First-principles data

| Crystal | Space group | Functional | Mass that the first step gives off as S [%] |
|---|---|---|---|
| CuHg₂AlS₄ | I4̄ | r2SCAN | 10.3 |